According to r2SCAN+rVV10, the band of the Hf-Cl stretch of Cl bonded to Hf (mixed with the motion of the slab's own bonds; the higher in wavenumber of 2 such; one mode per cell) at the reacting site after the step N-H* + HfCl4 → N-HfCl3* + HCl on Si(100)-(2×1) with coadsorbed NH₂ and H (one pair per dimer, all NH₂ along one edge of the dimer row) (1.2 nm² supercell) (remark: the product may have lower forms; less sure, as it couples to atoms that were held) has a harmonic frequency of 382 cm^-1 and a harmonic wavenumber after deuteration (H → D) of 376 cm^-1.

According to DFT-r2SCAN, Hf-site Si paired with O-site N in baddeleyite-type hafnium(IV) oxide (charge -1, at a 4-fold site of O, C1 symmetry, local vibrational mode: the highest of 2, mainly a stretch of O-Si) (remark: its lab check passed, but had no case like this) has a harmonic vibrational frequency of 873 cm^-1 and a wavenumber ν̃ in the harmonic approximation (Si-30 replacing Si-28 on the defect's Si site) of 866 cm^-1.